Simulation summary

r2SCAN+rVV10 run on Ge8VAs7Te20 (Cm) finished: V/N = 27.3 Å³ per atom
the study of a defect (r2SCAN, against HSE06's band edges) run on Ag3AsS4 (Pmn2_1), Hf substitutional on As (HfAs) finished: ΔEf of the defect at midgap under optimal growth conditions for its formation = 1.13 eV
DFT-r2SCAN run on rocksaline WMgN2 finished: shear modulus of elasticity = 214 GPa, Young's modulus E = 512 GPa
r2SCAN+rVV10 run on BeHg2Te3 (Cmc2_1), F interstitial (F_i) finished: volume occupied by a single inserted F atom = 2.8 Å^3, change in total magnetic moment of the cell on adding one F atom = 0.00 Bohr magnetons
DFT-r2SCAN run on RuPS (P2_1/c) finished: crystallographic density Dx = 6.04 g/cm3, energy above the lowest-energy combination of other phases = 92 meV atom⁻¹, cohesive energy = 4.90 eV per atom; vs measured: density 6.04 g/cm³ (arsenopyrite type, 298 K, X-ray density)
r2SCAN+rVV10 run on BiGeTe3(0001) surface (P-31m) finished: semilocal EA = 4.50 eV, ionisation energy I at the semilocal level = 5.01 eV
DFT-r2SCAN run on ZnNi2Sr (Pmma) finished: net magnetic moment μ = 0.00 Bohr magnetons per atom
DFT-HSE06 run on WZnBa2O6 (Fm-3m) finished: computed band-gap energy = 4.59 eV